| Formula | Case | Functional | Remark | Result |
|---|---|---|---|---|
| methylated a-SiO2 (SiOCH model) with 2.8 Si-CH3 and 1.4 OH per nm² | reaction C5H9O2* + H2 → tBuCOOH + H* at a full inhibitor layer of pivalic acid (bound by tBuCOOH + OH* → C5H9O2* + H2O; 0.7 per nm²), 1.45 nm² supercell | optB88-vdW//r2SCAN+rVV10 | r2SCAN+rVV10 missed its lab check on layers' densities and losses; one patch of a glass that a learned potential made; the slab may have a lower form | energy barrier with respect to the adsorbed state 1.83 eV; ETS relative to the separated reactants 1.69 eV; ΔE, separated reactants → adsorbed products 0.78 eV; reaction energy to the fully separated products, referenced to the separated reactants 1.28 eV; energy of desorption of the volatile product 0.50 eV |
| iodine-passivated Si(100)-2×1 surface with one iodine atom on each dimer atom | etch step (*Si)2(*SiI)SiI + HI(g) → (*Si)(*SiI)SiI2 + *SiH (HI breaking the Si-Si back bond), 1.18 nm² surface cell | HSE06-D3(BJ)//r2SCAN+rVV10 | r2SCAN+rVV10 missed its lab check on barriers; a lower path may exist; includes the strain of a crowded layer | reaction barrier measured from the adsorbed initial state 2.80 eV; TS energy relative to isolated reactants 2.50 eV; reverse activation barrier 1.42 eV; overall reaction barrier, taken as the greatest climb from any state to one after it 2.80 eV |
| m-HfO2(-111) chlorinated to 9.2 Cl per nm² | ligand transfer Cl* + Hacac → acac* + HCl, which hands acac to a top Hf atom (originally bonded to 4 O and 3 Cl), 1.31 nm² surface cell | ωB97M-V//r2SCAN+rVV10 | r2SCAN+rVV10 missed its lab check on barriers; a higher saddle may lie on the way; a lower path may exist; includes the strain of a crowded layer | reaction barrier with respect to the adsorbed reactant 1.46 eV; transition state energy with respect to the separated reactants 0.83 eV; effective activation energy Ea,eff (largest uphill climb from any state to a later one, desorption included) 1.46 eV |
| otherwise hydrogen-covered silicon (001)-(2×1) surface | reaction Cl* + H* → HCl(g) (recombinative desorption) at the two atoms of one dimer (Ge-Cl and Ge-H), 2.36 nm² surface cell | r2SCAN+rVV10 | this method missed its lab check on barriers; no saddle was found | activation energy Ea 2.21 eV |
| a-Si3N4 with 4.3 NH2/nm² and 4.3 NH/nm² | reaction N-H* + Ru(EtCp)2 → N-Ru(EtCp)* + EtCpH (Ru(EtCp)2 = bis(ethylcyclopentadienyl)ruthenium) at a full inhibitor layer of 2,2,6,6-tetramethyl-3,5-heptanedione (enol) (bound by Hthd + NH2* → C11H19O2* + NH3; 1.7 per nm²), less one molecule per cell,, 1.16 nm² supercell | ωB97M-V//r2SCAN+rVV10 | not checked against measurements; crowded by its periodic images; its edge-sharing tetrahedra may be unusually reactive; one patch of a glass that a learned potential made; the reference layer relaxed to a lower form; the slab has a lower form | energy barrier with respect to the adsorbed state 3.02 eV |
| a-Si4O5N2 | reaction Si-O + NH3 → Si-NH2 + H-O of one molecule with one Si-O bond, attacked Si centre linked to 3 O and 1 N, at one 1.67 Å bond selected for a low-lying TS and product, leaving O shared by 2 Si at an angle of 91° | r2SCAN+rVV10 | barely checked against measurements; a learned potential made the glass; other bonds change too; probably about 0.2 eV too low, to judge by coupled cluster on molecules; the highest of 2 saddles; the molecule is no longer intact at the start | reaction barrier measured from the molecule's most stable state beside the bond 0.94 eV |
| amorphous WO3 with 4.1 OH per nm² (a model of tungsten's native oxide) | reaction C2H3O2* + H* → AcOH at a full inhibitor layer of acetic acid (bound by AcOH + OH* → C2H3O2* + H2O; 3.4 per nm²), 1.46 nm² cell | rev-vdW-DF2//r2SCAN+rVV10 | r2SCAN+rVV10 missed its lab check on layers' densities and losses; a higher saddle may lie on the way; one patch of a glass that a learned potential made | reaction barrier 0.76 eV |
| H-covered Si(001)-(2×1) having one Sb atom as the nearest non-bonded neighbour of the reaction site among equivalent top-layer sites | reaction H* + H* → H2(g) (recombinative desorption) at the two atoms of one dimer (Si-H and Si-H), bare Sb (no H), cell area 2.36 nm² | r2SCAN+rVV10 | this method missed its lab check on barriers | activation energy Ea 2.68 eV; backward barrier from the adsorbed products 0.51 eV |
| amorphous Ta2O5 with 4.7×10¹⁴ OH/cm² | reaction O-H* + HfCp(OMe)3 → O-Hf(C5H5)(OMe)2* + MeOH (HfCp(OMe)3 = (cyclopentadienyl)trimethoxohafnium), 1.27 nm² supercell | rev-vdW-DF2//r2SCAN+rVV10 | r2SCAN+rVV10 missed its lab check on barriers; includes a rearrangement of the surface; one patch of a glass that a learned potential made; the slab has a lower form | energy barrier with respect to the adsorbed state 0.39 eV |
| clean Cu(111) surface | reaction SiPh(OMe)3 → C9H13O3Si* + H* (by C-H scission; SiPh(OMe)3 = trimethoxy(phenyl)silane), 1.48 nm² supercell | r2SCAN+rVV10 | this method missed its lab check on barriers | energy barrier with respect to the adsorbed state 1.57 eV; ETS relative to the separated reactants 0.04 eV |
| H-covered, 2×2-reconstructed GaP(001) surface | reaction In(CH3)3(g) + H* → In(CH3)2* + CH4(g) (exchange with a surface group; the molecule's C atom bonds to the surface group's H atom, and the rest of the molecule stays on the surface) at a surface P atom, one H atom per surface dimer, 1.18 nm² supercell | r2SCAN+rVV10 | not checked against measurements | activation energy with respect to the adsorbed reactant 0.79 eV; ETS relative to separated reactants -0.16 eV; backward barrier from the adsorbed products 1.69 eV; maximum uphill energy along the full pathway through desorption, from any state to any later one 0.79 eV |